Simulation summary

Calculations on ZnMe2 adsorbed on a free monolayer of MoS2 (coverage 0.72 × 10¹⁴ cm⁻², molecular state) with HSE06-D3//r2SCAN+rVV10 (remark: not checked against measurements) yield an adsorption energy (negative if bound) of -0.52 eV.

Calculations on AlMe2Cl adsorbed on GaN(10-10), with one F on each top Ga and one H on each top N (coverage 1.01 per nm², intact) with r2SCAN+rVV10 (remark: not checked against measurements; counts from the monomer, though the vapour can be largely dimers; at best metastable, as a reacted form is lower in r2SCAN+rVV10) yield an adsorption energy (negative if bound) of -1.41 eV.

Calculations on WCl6 adsorbed on Si(100)-(2×1), with one H on each dimer atom (coverage 0.85 per nm², intact) with rev-vdW-DF2//r2SCAN+rVV10 (remark: not checked against measurements; the gap nearly closes, so it's sensitive to the cell and method) yield an adsorption energy (negative if bound) of -0.56 eV.

With optB88-vdW//rev-vdW-DF2, we obtain for Al(N(CH3)2)3 adsorbed on Al/Ir-terminated IrAl(110) (remark: the same calculation in rev-vdW-DF2 missed its lab check) an adsorption energy (negative if bound) of -3.14 eV and a formation energy (against Al(s), CH4(g), NH3(g) and H2(g)) of 1.49 eV.

With RPBE-D3//r2SCAN+rVV10, we obtain for iPrCpH adsorbed on α-cristobalite SiO2(101) with 4.9 single silanols per nm² (coverage 0.61 per nm², intact) (remark: the same calculation in r2SCAN+rVV10 missed its lab check) an adsorption energy (negative if bound) of -0.74 eV.

Calculations on H2 on tetragonal WSi2(112) with Si termination with rev-vdW-DF2 (remark: this method missed its lab check) yield an adsorption energy (negative if bound) of -0.06 eV.

With optB88-vdW//rev-vdW-DF2, we obtain for cyclo[C(CH2CH3)CH2CH2CH2CH] adsorbed on Al/Ni-terminated NiAl(110) (remark: the same calculation in rev-vdW-DF2 missed its lab check) an adsorption energy (negative if bound) of -0.81 eV and a formation energy (against CH4(g) and H2(g)) of 5.06 eV.

Calculations on CH3Cl adsorbed on Si-terminated NiSi2(111) with r2SCAN+rVV10//rev-vdW-DF2 (remark: the same calculation in rev-vdW-DF2 missed its lab check) yield an adsorption energy (negative if bound) of -0.26 eV and a formation energy (against CH4(g), HCl(g) and H2(g)) of 0.68 eV.

Calculations on TiF4/Co(0001), clean surface (coverage 1.19 × 10¹⁴ cm⁻², molecular state) with rev-vdW-DF2 (remark: the same calculation in r2SCAN+rVV10 missed its lab check) yield an adsorption energy (negative if bound) of -0.37 eV.

Calculations on ZrCp(NMe2)3 adsorbed on β-Si3N4(0001) with 6.0 NH2 and 6.0 NH per nm² (coverage 0.67 per nm², intact) with r2SCAN+rVV10 (remark: not checked against measurements) yield an adsorption energy (negative if bound) of -0.93 eV.

With RPA@PBEsol//r2SCAN+rVV10, we obtain for HCl adsorbed on hydroxylated β-Ga2O3(010) with 5.8 terminal OH and 5.8 bridging OH per nm² (coverage 0.73 × 10¹⁴ cm⁻², molecular state) (remark: not checked against measurements; at best metastable, as a reacted form is lower in r2SCAN+rVV10) an adsorption energy (negative if bound) of -0.31 eV.

Calculations on SiF2 adsorbed on bare Ge(100), with buckled dimers (p(2×2)) (coverage 0.78 per nm², intact) with RPBE-D3//r2SCAN+rVV10 (remark: the same calculation in r2SCAN+rVV10 missed its lab check) yield an adsorption energy (negative if bound) of -1.48 eV.

With RPBE-D3//r2SCAN+rVV10, we obtain for EtSH adsorbed on amorphous HfO2 with 6.7 OH per nm² (coverage 0.84 × 10¹⁴ cm⁻², molecular state) (remark: not checked against measurements; one small patch, and a learned potential made the glass) an adsorption energy (negative if bound) of -0.87 eV.

With RPBE//rev-vdW-DF2, we obtain for atomic F adsorbed on Si-terminated tetragonal MoSi2(112) precovered with 7.3 Si per nm² (1.24 nm² cell) (remark: the same calculation in rev-vdW-DF2 missed its lab check on clean surfaces; the surface itself rearranges; the layer rearranges into a lower form than its reference; the search may have missed a lower arrangement of the layer) an adsorption energy (negative if bound) of -4.97 eV and a change in adsorption energy from the clean surface (positive if weaker) of 0.25 eV.

With rev-vdW-DF2//r2SCAN+rVV10, we obtain for O3 adsorbed on the fluorinated wurtzite ZnO(10-10) surface with a surface F density of 11.9 nm⁻² (coverage 0.75 × 10¹⁴ cm⁻², molecular state) (remark: not checked against measurements; the surface is metastable, as it has a lower form) an adsorption energy (negative if bound) of -0.38 eV.

With rev-vdW-DF2//r2SCAN+rVV10, we obtain for N2H4 on unpassivated AlN(10-10) (coverage 1.08 × 10¹⁴ cm⁻², molecular state) (remark: not checked against measurements) an adsorption energy (negative if bound) of -2.52 eV.